r2SCAN+U gives Bi2NiO12Pb2Ti3 (space group P1) a G-modulus of 34 GPa and a Young's modulus of elasticity of 88 GPa.
DFT (LDA) predicts that Al3CuEr3Si2 (space group P-62m) has a G-modulus of 69 GPa and a Young's modulus of elasticity of 170 GPa.
DFT-r2SCAN gives Zr3GeC (space group Cmcm) a G-modulus of 95 GPa and a Young's modulus of elasticity of 236 GPa.
r2SCAN+rVV10 gives As2Cd3O8 (space group P21/c) a G-modulus of 27 GPa and a Young's modulus of elasticity of 71 GPa.
DFT-r2SCAN gives In3Ti7 (space group C2/m) a G-modulus of 47 GPa and a Young's modulus of elasticity of 123 GPa.
r2SCAN+rVV10 predicts that BNi2Zn (space group C2/m) has a G-modulus of 76 GPa and a Young's modulus of elasticity of 203 GPa.
DFT-r2SCAN predicts that Cu3PSSe3 (space group Cm) has a G-modulus of 32 GPa and a Young's modulus of elasticity of 83 GPa.
r2SCAN+rVV10 gives AsHf2Te2 (space group R-3m) a G-modulus of 28 GPa and a Young's modulus of elasticity of 70 GPa.
r2SCAN+rVV10 gives Ag2GeS2Se (space group Cc) a G-modulus of 13 GPa and a Young's modulus of elasticity of 35 GPa.
DFT-r2SCAN predicts that Hf5NiSb3 (space group P63/mcm) has a G-modulus of 68 GPa and a Young's modulus of elasticity of 173 GPa.
DFT-r2SCAN predicts that OsS32Ti15 (space group Cm) has a G-modulus of 31 GPa and a Young's modulus of elasticity of 78 GPa.
DFT-r2SCAN predicts that Sc4Te4Se (space group C2/m) has a G-modulus of 36 GPa and a Young's modulus of elasticity of 87 GPa.
DFT-r2SCAN gives MnPt5 (space group C2/m) a G-modulus of 76 GPa and a Young's modulus of elasticity of 206 GPa.
DFT-r2SCAN predicts that YSn3 (space group Cmcm) has a G-modulus of 38 GPa and a Young's modulus of elasticity of 94 GPa.
DFT-r2SCAN predicts that Ge63Rh (space group P-43m) has a G-modulus of 48 GPa and a Young's modulus of elasticity of 117 GPa.
DFT-r2SCAN predicts that BaRuO4 (space group P21/c) has a G-modulus of 18 GPa and a Young's modulus of elasticity of 49 GPa.
DFT-r2SCAN predicts that CuSi2Ti2 (space group C2/m) has a G-modulus of 86 GPa and a Young's modulus of elasticity of 219 GPa.
DFT-r2SCAN gives Cu4Mn (space group I4/m) a G-modulus of 58 GPa and a Young's modulus of elasticity of 154 GPa.
DFT-r2SCAN predicts that As3Cd4Cs (space group P4/mmm) has a G-modulus of 16 GPa and a Young's modulus of elasticity of 41 GPa.
DFT-r2SCAN gives Ge3Th (space group Pm-3m) a G-modulus of 47 GPa and a Young's modulus of elasticity of 120 GPa.
DFT-r2SCAN predicts that B2 OsSi has a G-modulus of 142 GPa and a Young's modulus of elasticity of 372 GPa.
DFT-r2SCAN gives CdCuO4V (space group Cmcm) a G-modulus of 36 GPa and a Young's modulus of elasticity of 97 GPa.
r2SCAN+rVV10 gives BMg2Ni6 (space group Fm-3m) a G-modulus of 67 GPa and a Young's modulus of elasticity of 177 GPa.
r2SCAN+rVV10 gives 1T-Se2Ti (space group P-3m1) a G-modulus of 25 GPa and a Young's modulus of elasticity of 61 GPa.